DFT results

* wurtzite zinc monoxide, Zn-site Na complexed with Zn-site Ga (NaZn–GaZn), net charge 0 e: r2SCAN (remark: such values missed their lab check, which had only other elements) initial-state Zn 2p binding-energy shift from the perfect crystal (one atom 2.8 Å from the defect's centre) 0.07 eV, initial-state Zn 2p binding-energy shift from the perfect crystal (one atom 3.6 Å from the defect's centre) -0.18 eV, initial-state Zn 2p binding-energy shift from the perfect crystal (mean over 2 atoms 4.3 Å from the defect's centre, the lower in value of 2 sorts there) -0.20 eV, initial-state Zn 2p binding-energy shift from the perfect crystal (mean over 3 atoms 4.3 Å from the defect's centre, the higher in value of 2 sorts there) 0.23 eV
* InGaZnO4 (space group P2/m), F on O's site next to N on O's site, Ga and Zn ordered in rows, charge 0, on the O site with 2 Ga at 1.88 to 2.15 Å and 2 Zn at 1.97 Å and the O site with 2 Ga at 1.89 to 1.90 Å and 2 Zn at 1.99 to 2.34 Å: r2SCAN (remark: such values missed their lab check, which had only other elements) initial-state Zn 2p binding-energy shift from the perfect crystal (one atom 1.6 Å from the defect's centre) 0.07 eV, initial-state Ga 2p binding-energy shift from the perfect crystal (one atom 1.8 Å from the defect's centre) -0.08 eV, initial-state Ga 2p binding-energy shift from the perfect crystal (one atom 2.7 Å from the defect's centre) 0.43 eV, initial-state Zn 2p binding-energy shift from the perfect crystal (one atom 2.8 Å from the defect's centre) 0.37 eV, initial-state Ga 2p binding-energy shift from the perfect crystal (one atom 2.9 Å from the defect's centre) -0.26 eV, initial-state Zn 2p binding-energy shift from the perfect crystal (one atom 3.0 Å from the defect's centre) -0.13 eV